Simulation summary

Crystal, Symmetry, Case, Method, Remark, Result
"one tungsten atom on an unsupported, defect-free monolayer of 1T-HfS2", -, where it lands, r²SCAN+rVV10, this method missed its lab check, distance from the sheet's mid-plane 2.14 Å
MgO (magnesia), -, "H_i-B_Mg complex, charge +2, Cs symmetry", PBEsol at r²SCAN's lattice, -, bond length H-O (at the defect) 0.993 Å; distance H···O (to the nearest acceptor that the defect's H faces) 2.265 Å; mean distance from B to 3 O neighbours (for the defect's B) 1.407 Å
Cl on S's site in free-standing monolayer 1T-SnS2, -, -, rev-vdW-DF2, "a shallow level, mostly set by the cell's size; depends on the cell's size; such values missed their lab check", transition level above valence band (+1/0) 1.10 eV; transition level below conduction band (+1/0) 0.38 eV; transition level relative to the vacuum level (+1/0) -5.85 eV
gas-phase dissociative ionization e⁻ + 4-MeOC6H4NH2 → C6H6NO⁺ (SMILES Nc1ccc([O])cc1) + CH3 + 2 e⁻, -, parent molecule: 4-methoxyaniline, PBE0-D3(BJ)//ωB97X-D3(BJ), -, thermochemical threshold energy at 0 K 9.50 eV
gaseous bromine trifluoride (BrF3), -, "F atom (bonded to Br; F-Br 1.83 Å; one of 2 alike), isolated molecule", RPBE ΔSCF on r²SCAN+rVV10 geometries, -, "core-level F 1s binding energy (from the vacuum level, calibrated to one measured line) 691.83 eV; core-level F 1s binding-energy shift (relative to F bonded to H in gaseous HF) -2.48 eV"
gas-phase reaction between TaCl5 and CH3 yielding TaCl4 and CH3Cl by abstraction, -, -, transition-state theory with Eckart tunneling on ωB97M-V//ωB97X-D3(BJ), not checked against measurements; strong spin-orbit coupling is left out, "log10 of the rate constant in cm³ molecule⁻¹ s⁻¹ (100 °C, high-pressure limit) -18.9; log10 of the rate constant in cm³ molecule⁻¹ s⁻¹ (200 °C, high-pressure limit) -17.6; log10 of the rate constant in cm³ molecule⁻¹ s⁻¹ (300 °C, high-pressure limit) -16.6; log10 of the rate constant in cm³ molecule⁻¹ s⁻¹ (400 °C, high-pressure limit) -16.0"
bare Ru(0001), -, "C atom (bonded to 3 H, and to 3 Ru of the surface) of intact adsorbed CH3, coverage 0.99 per nm²", r²SCAN ΔSCF on r²SCAN+rVV10 geometries, -, "core-level C 1s binding energy (from the Fermi level, calibrated to one measured line) 284.09 eV"
Si-C bond-breaking step in wet etching of low-k SiCOH (modeled by the Si(OSiH3)(OH)2-CH3 cluster) by aqueous OH⁻, -, "3 further explicit waters, etchant at 1 mol/L, associative path", ωB97M-V/SMD//B3LYP-D4, "this method missed its lab check; the change with temperature is unreliable; B3LYP-D4 and ωB97M-V disagree, so the saddle may be misplaced", "Gibbs energy barrier at 80 °C (largest rise from the reactants or any minimum reached first) 129.8 kJ/mol; log10 of the Eyring rate per bond in s⁻¹ (80 °C, 1 mol/L of etchant) -6.3"
the gas-phase dissociation MoCl2(NCMe) → MoCl2 + MeCN, -, NCMe: acetonitrile, PBE0-D3(BJ)//ωB97X-D3(BJ), not checked against measurements, bond dissociation energy at 0 K 1.80 eV
sinoite (disilicon dinitride oxide), -, As_O defect, r²SCAN with HSE06 band edges, the host's gap may be too narrow; this method missed its lab check, transition level above valence band (+1/0) 1.43 eV; transition level below conduction band (+1/0) 5.19 eV; transition level above valence band (0/-1) 3.25 eV; transition level below conduction band (0/-1) 3.37 eV
Ge–Sn bond cleavage in GeF3-SnH3 (a cluster model of GeSn) by HF in aqueous solution, -, "3 further explicit waters, etchant at 1 mol/L, associative path", LC-ωPBE-D3(BJ)/SMD//B3LYP-D4, "this method missed its lab check; no saddle was found, so a constrained structure stands in for it; in ωB97M-V/SMD it lies below a neighboring minimum, so is no barrier from that side", "Gibbs energy of the first transition state relative to the separated reactants (Ge-O forms, 25 °C) 34.1 kJ/mol"
"initially bare diamond(100), with symmetric dimers (2×1), after adsorbing 4.0 H per nm²", -, "removal of one surface atom as CH4(g), 1.01 nm² cell", r²SCAN+rVV10, not checked against measurements; an upper bound; its electronic state is in doubt; r2SCAN+rVV10's magnetism here may be an artefact, "removal energy (at the easiest site found, with any ligands taken from the surface) 9.31 eV"
α-quartz silicon dioxide, -, "Fe_i defect, charge +1, spin 3/2, about C2 symmetry, nucleus: Si with 4 O at 1.60 to 1.65 Å, 3.25 Å from the atom with the most spin, mean of 2 alike", PBEsol on HSE06 geometries, the isotropic part lacks core polarization, isotropic ²⁹Si hyperfine coupling a -0.75 MHz; axial ²⁹Si hyperfine coupling b (A∥ = a + 2b) -0.43 MHz
amorphous Ga-Zn oxide (Ga:Zn = 1:1), -, "O atom (neighbours Ga at 1.88 Å (which has 3 O), Ga at 1.91 Å (4 O), Zn at 2.11 Å (4 O); 2.83 Å from the defect) at an O vacancy holding one H (charge 0; as H on metal; the missing O was bonded to 1 Ga and 3 Zn; nearest metals Zn at 2.0 Å, Zn at 2.0 Å, Ga at 2.0 Å, Zn at 2.1 Å and Zn at 3.6 Å)", r2SCAN meta-GGA, a learned potential made the glass; this form is never the stable one in HSE06, net s spin on the atom (in its PAW sphere) 0.011 electrons; net p spin on the atom (in its PAW sphere) 0.088 electrons
"SiH3(NMe2) adsorbed on fluorinated monoclinic HfO2(-111), with 18.3 F per nm²", -, "coverage 0.76 per nm², intact", r²SCAN+rVV10, "not checked against measurements; the surface is metastable, as it has a lower form; a bond of the surface opens", adsorption energy (negative if bound) -0.87 eV
V_O near the a-Al2O3/a-In3GaZn2O8 interface, -, "1.4 Å into the amorphous In3GaZn2O8 from interface 2, at a site bonded to 1 Ga + 2 In + 1 Zn, Fermi level at the VBM of amorphous In3GaZn2O8, against O2 molecules", r2SCAN meta-GGA, one site in one model; not converged with the cell's size; a lower structure may be missing; not checked against measurements, formation energy (charge +2) 1.45 eV
gas-phase dissociative electron attachment e⁻ + MoCp(CO) → Mo(CO) + Cp⁻, -, -, B2GP-PLYP-D3(BJ)//ωB97X-D3(BJ), not checked against measurements; a ground state's spin is unsure; spin-contaminated, thermochemical threshold energy at 0 K 2.73 eV
"asymmetric coincidence-site-lattice GB in bcc W, Σ = 75, 52.2°, (3 -4 0)/(2 -11 10), with C interstitial", -, "site ranked 96 of 135 from the most stable by a learned potential, 0.66 solute atoms per nm²", DFT (PBEsol), not checked against measurements, segregation energy from its most stable site in bulk W (negative if bound) -0.81 eV
beta-Ga2O3, C2/m, "interstitial H, in the lowest form on its migration path", r2SCAN meta-GGA, not checked against measurements, "lowest principal value of the elastic dipole (positive if it expands the crystal) (charge +1, Fermi level at the valence band top) 2.4 eV; middle principal value of the elastic dipole (positive if it expands the crystal) (charge +1, Fermi level at the valence band top) 2.5 eV; highest principal value of the elastic dipole (positive if it expands the crystal) (charge +1, Fermi level at the valence band top) 4.2 eV"
clean Si(001) 2×1, -, "neutral Ge atom on Si's site, 2.36 nm² cell", RPBE//r²SCAN+rVV10, r2SCAN+rVV10 missed its lab check, segregation energy from the ninth atomic layer to the sixth atomic layer (negative if favourable) 0.00 eV
NiAl, Pm-3m, "antisite disorder, long-range order parameter 0.00, where 1 is ordered and 0 random, atoms at rest, averaged over directions", PBEsol + Kubo-Greenwood, "not checked against measurements; the lattice partly rebuilt itself on relaxing; a cell changed shape, which a film might not allow", residual resistivity 88.8 μΩ cm
Si (elemental silicon), -, "Sc_i defect, charge +1, spin 1, about C3v symmetry, nucleus: Sc with 10 Si at 2.50 to 2.82 Å, part of the defect and with the most spin", PBEsol on HSE06 geometries, "transition-metal guests' couplings missed their lab check; the ground state is unsure; the orbital term is left out, and may be large", isotropic ⁴⁵Sc hyperfine coupling a -9.44 MHz; axial ⁴⁵Sc hyperfine coupling b (A∥ = a + 2b) -2.83 MHz
"SiCl* + H* → HCl* + Si* on CoSi2 (111), Si-terminated surface", -, -, rev-vdW-DF2, this method missed its lab check, activation barrier from the separately adsorbed reactants 1.77 eV
bare monoclinic ZrO2(-111), -, "Cl atom (bonded to 2 Zr of the surface) of reacted SiMe3Cl (split into C3H9Si (on O) and Cl (on Zr)), coverage 0.75 per nm²", HSE06 ΔSCF on r²SCAN+rVV10 geometries, "its lab check passed, but had no case like this; other products may be lower", "core-level Cl 2p3/2 binding energy (from the vacuum level of the adsorbate-free surface, calibrated to one measured line) 203.15 eV"
rutile TiO2 with 1 Zr for Ti in 8 formula units, -, "(101) film clamped to the lattice of RuO2, space group P-1, the ideal rutile cell's axes, single domain at 0 K and fixed strain", DFT (PBEsol), the same calculation in r2SCAN+rVV10 missed its lab check; a very soft mode makes the permittivity uncertain normal to the film; functionals disagree on whether it's polar; for one orientation of the dopants; undoped rutile TiO2 comes out much too soft, mean static permittivity 268; static permittivity normal to the film 510; static permittivity along a 251; static permittivity along b 148; static permittivity along c 404
the aqueous cleavage of the Ti-O bond of Ti(OH)2F-OTi(OH)3 (a cluster model of TiO2) by acid hydrolysis with H3O⁺, -, "3 further explicit waters, etchant at 1 mol/L, hydrolysis", PBE0-D3(BJ)/SMD//B3LYP-D4, "this method missed its lab check; the change with temperature is unreliable; the metal has fewer neighbors than in many solids, so may react far more easily than its film; the metal may hold too few waters; ωB97M-V's barriers on metals are below measured ones; forms with a further bridge, which can be much lower, were left out", "log10 of the Eyring rate per bond in s⁻¹ (80 °C, 1 mol/L of etchant) 5.8; log10 of the Eyring rate per bond in s⁻¹ (160 °C, 1 mol/L of etchant) 5.1"
Mo monovacancy in 4% biaxially tensile-strained freestanding single-layer 2H-MoS2, -, -, HSE06 hybrid DFT, "may be a broken-symmetry spin state; such sites, shapes and spins missed their lab check", net spin moment (charge +1) 1 μB; net spin moment (charge 0) 2 μB; net spin moment (charge -1) 1 μB; net spin moment (charge -2) 0.0 μB
InP (indium(III) phosphide), -, "Te_P defect, charge +1, no free-carrier scattering", r²SCAN + T-matrix and Boltzmann transport, this method missed its lab check on dopants that give free carriers; the defect's scattering is probably a little low, lattice thermal conductivity at 300 K (1e17 defects/cm³) 63.7 W/(m K); lattice thermal conductivity at 300 K (1e18 defects/cm³) 59.9 W/(m K); lattice thermal conductivity at 300 K (1e19 defects/cm³) 45.1 W/(m K); lattice thermal conductivity at 300 K (1e20 defects/cm³) 25.5 W/(m K); lattice thermal conductivity at 300 K (1e21 defects/cm³) 11.2 W/(m K)
amorphous In-Ga-Zn oxide (In:Ga:Zn = 3:1:2), -, "O atom (bonded to 3 In; 3.64 Å from the defect) at interstitial H (charge -1; as H on metal; nearest metals Zn at 1.6 Å, Zn at 1.7 Å, Ga at 3.1 Å, In at 3.3 Å and In at 3.3 Å)", LAK on r²SCAN geometries, such values missed their lab check; a learned potential made the glass; usually not the lowest form at this charge, quadrupole coupling C_Q of ¹⁷O 4.85 MHz
the gas-phase reaction Ru(dmpd)2 + NH3 → Ru(dmpd)(NH2) + Hdmpd, -, "dmpd: 2,4-dimethylpentadienyl", r²SCAN-D4//PBE0-D3(BJ), not checked against measurements; the saddle lies below the separated products; the barrier from the reactants' complex may be much higher, "activation enthalpy at 298 K (one step, from separated reactants) 43.8 kJ/mol"
amorphous HfOF2, -, "ligand transfer F* + AlCl(CH3)2 → CH3* + AlFCl(CH3), which hands CH3 to a top Hf atom (originally bonded to 6 F), 1.39 nm² cell", HSE06-D3(BJ)//r²SCAN+rVV10, not checked against measurements; one site of one small amorphous model, "adsorption energy before reaction (negative if bound) -2.01 eV; reaction energy (from the separated reactants to the separated products) 0.39 eV; reaction energy (from the separated reactants to the adsorbed products, before desorption) -2.06 eV; desorption energy of the gaseous product 2.45 eV"
gas-phase reaction ReCp(CO)2(NMe3) → ReCp(CO)(NMe3) + CO, -, -, r²SCAN-D4//PBE0-D3(BJ), not checked against measurements, bond dissociation enthalpy at 298 K 299.7 kJ/mol